1. Pt diffusion along the coincident-site Rh(111)/Al$_{2}$O$_{3}$(0001) heterointerface (Al-terminated α-Al$_{2}$O$_{3}$), surface cell ratio 3:1, misorientation 30°, ε1 = -2.2% and ε2 = -2.2% in Al$_{2}$O$_{3}$: RPBE (remark: the same calculation in r2SCAN missed its lab check; an idealized interface; the cell's two interfaces act on each other across the thin layer) Q = E$_{f}$ + E$_{m}$ along [$\bar{1}$01] (E$_{f}$ = 0 if no defect must form) 2.33 eV, Q = E$_{f}$ + E$_{m}$ along [1$\bar{2}$1] (E$_{f}$ = 0 if no defect must form) 2.33 eV, minimum activation energy over directions, referenced to bulk diffusion -1.02 eV, Q$_{gb}$ − Q$_{v}$ + E$_{seg}$ (minimum over directions, E$_{seg}$ < 0 for segregation) -1.04 eV
2. C diffusion in W (bulk): DFT (r2SCAN) (remark: this method missed its lab check) activation energy for diffusion (including any defect formation energy) 1.61 eV
3. Mg diffusion in bulk hcp Ru: DFT-PBEsol (remark: the same calculation in r2SCAN missed its lab check) activation energy for diffusion (including any defect formation energy) 5.16 eV
4. In diffusion along the Σ5 (210)[001] symmetric tilt grain boundary in fcc Ir: DFT (r2SCAN) (remark: this method missed its lab check) Q = E$_{f}$ + E$_{m}$ along [001] (E$_{f}$ = 0 if no defect must form) 3.04 eV, Q = E$_{f}$ + E$_{m}$ along [1$\bar{2}$0] (E$_{f}$ = 0 if no defect must form) 3.30 eV, minimum activation energy over directions, referenced to bulk diffusion -0.90 eV, Q$_{gb}$ − Q$_{v}$ + E$_{seg}$ (minimum over directions, E$_{seg}$ < 0 for segregation) -2.02 eV
5. N diffusion along the coincidence interface of Ru(0001) with N-terminated TiN(111), surface cell ratio 16:13, misorientation 13.9°, ε1 = 0.3% and ε2 = 0.3% in TiN: DFT (r2SCAN) (remark: this method missed its lab check; an idealized interface; some host atoms leave their sites in the lowest form) Q = E$_{f}$ + E$_{m}$ along [2$\bar{1}$$\bar{1}$0] (E$_{f}$ = 0 if no defect must form) 1.63 eV, Q = E$_{f}$ + E$_{m}$ along [01$\bar{1}$0] (E$_{f}$ = 0 if no defect must form) 1.63 eV, minimum activation energy over directions, referenced to bulk diffusion 0.62 eV, Q$_{gb}$ − Q$_{v}$ + E$_{seg}$ (minimum over directions, E$_{seg}$ < 0 for segregation) -0.18 eV
6. In diffusion along the coincidence interface of Cu(111) with β-Si3N4(0001), matched at 9:1 surface cells, rotated by 0°, Si3N4 strained by -0.3% and -0.3%: DFT (r2SCAN) (remark: this method missed its lab check; an idealized interface) Q = E$_{f}$ + E$_{m}$ along [$\bar{1}$01] (E$_{f}$ = 0 if no defect must form) 1.66 eV, Q = E$_{f}$ + E$_{m}$ along [1$\bar{2}$1] (E$_{f}$ = 0 if no defect must form) 1.66 eV, minimum activation energy over directions, referenced to bulk diffusion -0.03 eV, Q$_{gb}$ − Q$_{v}$ + E$_{seg}$ (minimum over directions, E$_{seg}$ < 0 for segregation) -0.45 eV
7. Cl diffusion along the Σ3 (110) twist grain boundary in bcc Mo: DFT (r2SCAN) (remark: this method missed its lab check) Q = E$_{f}$ + E$_{m}$ along [1$\bar{1}$2] (E$_{f}$ = 0 if no defect must form) 2.57 eV, Q = E$_{f}$ + E$_{m}$ along [1$\bar{1}$$\bar{1}$] (E$_{f}$ = 0 if no defect must form) 2.61 eV, minimum activation energy over directions, referenced to bulk diffusion -0.49 eV, Q$_{gb}$ − Q$_{v}$ + E$_{seg}$ (minimum over directions, E$_{seg}$ < 0 for segregation) -1.11 eV
8. Mn interface diffusion at the Cu(111) ∥ TaN(0001) CSL interface (WC-type TaN, N termination), surface cell ratio 4:3, misorientation 30°, ε1 = -0.6% and ε2 = -0.6% in TaN: RPBE (remark: the same calculation in r2SCAN missed its lab check; an idealized interface) Q = E$_{f}$ + E$_{m}$ along [$\bar{1}$01] (E$_{f}$ = 0 if no defect must form) 0.92 eV, Q = E$_{f}$ + E$_{m}$ along [1$\bar{2}$1] (E$_{f}$ = 0 if no defect must form) 0.92 eV, minimum activation energy over directions, referenced to bulk diffusion -0.73 eV, Q$_{gb}$ − Q$_{v}$ + E$_{seg}$ (minimum over directions, E$_{seg}$ < 0 for segregation) -1.58 eV
9. O diffusion along the Σ7 (111) twist grain boundary in fcc Cu: DFT (r2SCAN) (remark: this method missed its lab check) Q = E$_{f}$ + E$_{m}$ along [3$\bar{2}$$\bar{1}$] (E$_{f}$ = 0 if no defect must form) 0.90 eV, Q = E$_{f}$ + E$_{m}$ along [14$\bar{5}$] (E$_{f}$ = 0 if no defect must form) 0.90 eV, minimum activation energy over directions, referenced to bulk diffusion 0.30 eV, Q$_{gb}$ − Q$_{v}$ + E$_{seg}$ (minimum over directions, E$_{seg}$ < 0 for segregation) -0.48 eV
10. N interface diffusion at the Ir(111) ∥ TaN(0001) CSL interface (WC-type TaN, Ta termination), surface cell ratio 16:13, misorientation 13.9°, ε1 = 2.7% and ε2 = 2.7% in TaN: DFT-PBEsol (remark: the same calculation in r2SCAN missed its lab check; an idealized interface) Q = E$_{f}$ + E$_{m}$ along [$\bar{1}$01] (E$_{f}$ = 0 if no defect must form) 1.85 eV, Q = E$_{f}$ + E$_{m}$ along [1$\bar{2}$1] (E$_{f}$ = 0 if no defect must form) 1.85 eV, minimum activation energy over directions, referenced to bulk diffusion -0.25 eV, Q$_{gb}$ − Q$_{v}$ + E$_{seg}$ (minimum over directions, E$_{seg}$ < 0 for segregation) -3.34 eV
11. Si diffusion along the Σ13 (510)[001] symmetric tilt grain boundary in fcc Al: DFT-PBEsol (remark: the same calculation in r2SCAN missed its lab check; may depend on the cell's width) Q = E$_{f}$ + E$_{m}$ along [001] (E$_{f}$ = 0 if no defect must form) 0.33 eV, minimum activation energy over directions, referenced to bulk diffusion -0.95 eV, Q$_{gb}$ − Q$_{v}$ + E$_{seg}$ (minimum over directions, E$_{seg}$ < 0 for segregation) -1.29 eV
12. H interface diffusion at the Mo(110) ∥ TaN(0001) CSL interface (WC-type TaN, Ta termination), surface cell ratio 15:14, misorientation 0.4°, ε1 = 1.4% and ε2 = -0.7% in TaN: DFT (r2SCAN) (remark: this method missed its lab check; an idealized interface) Q = E$_{f}$ + E$_{m}$ along [$\bar{1}$11] (E$_{f}$ = 0 if no defect must form) 0.74 eV, Q = E$_{f}$ + E$_{m}$ along [1$\bar{1}$2] (E$_{f}$ = 0 if no defect must form) 0.71 eV, minimum activation energy over directions, referenced to bulk diffusion 0.54 eV, Q$_{gb}$ − Q$_{v}$ + E$_{seg}$ (minimum over directions, E$_{seg}$ < 0 for segregation) -0.29 eV
13. diffusion of Zn along the Rh(111)–α-quartz SiO$_{2}$(0001) coincidence boundary, SiO$_{2}$ being O-terminated, surface cell ratio 13:4, misorientation 13.9°, ε1 = -1.5% and ε2 = -1.5% in SiO$_{2}$: RPBE (remark: the same calculation in r2SCAN missed its lab check; an idealized interface) Q = E$_{f}$ + E$_{m}$ along [$\bar{1}$01] (E$_{f}$ = 0 if no defect must form) 1.76 eV, Q = E$_{f}$ + E$_{m}$ along [1$\bar{2}$1] (E$_{f}$ = 0 if no defect must form) 1.76 eV, minimum activation energy over directions, referenced to bulk diffusion -1.49 eV, Q$_{gb}$ − Q$_{v}$ + E$_{seg}$ (minimum over directions, E$_{seg}$ < 0 for segregation) -2.42 eV
14. Zn diffusion along the coincidence interface of Ru(0001) with Si-terminated 3C-SiC(111), surface cell ratio 4:3, misorientation 30°, ε1 = 1.4% and ε2 = 1.4% in SiC: RPBE (remark: the same calculation in r2SCAN missed its lab check; an idealized interface) Q = E$_{f}$ + E$_{m}$ along [2$\bar{1}$$\bar{1}$0] (E$_{f}$ = 0 if no defect must form) 3.45 eV, Q = E$_{f}$ + E$_{m}$ along [01$\bar{1}$0] (E$_{f}$ = 0 if no defect must form) 3.45 eV, minimum activation energy over directions, referenced to bulk diffusion -0.96 eV, Q$_{gb}$ − Q$_{v}$ + E$_{seg}$ (minimum over directions, E$_{seg}$ < 0 for segregation) -1.67 eV
15. GB diffusion of Ga in the Σ5 (310)[001] symmetric tilt GB of fcc Rh: DFT (r2SCAN) (remark: this method missed its lab check; may depend on the cell's width) Q = E$_{f}$ + E$_{m}$ along [001] (E$_{f}$ = 0 if no defect must form) 2.06 eV, minimum activation energy over directions, referenced to bulk diffusion -1.77 eV, Q$_{gb}$ − Q$_{v}$ + E$_{seg}$ (minimum over directions, E$_{seg}$ < 0 for segregation) -2.07 eV
16. Pt diffusion along the Cu(111)/Si-terminated 3C-SiC(111) coincidence interface, surface cell ratio 13:9, misorientation 13.9°, ε1 = -1.4% and ε2 = -1.4% in SiC: DFT (r2SCAN) (remark: this method missed its lab check; an idealized interface) Q = E$_{f}$ + E$_{m}$ along [$\bar{1}$01] (E$_{f}$ = 0 if no defect must form) 2.14 eV, Q = E$_{f}$ + E$_{m}$ along [1$\bar{2}$1] (E$_{f}$ = 0 if no defect must form) 2.14 eV, minimum activation energy over directions, referenced to bulk diffusion -0.17 eV, Q$_{gb}$ − Q$_{v}$ + E$_{seg}$ (minimum over directions, E$_{seg}$ < 0 for segregation) -0.67 eV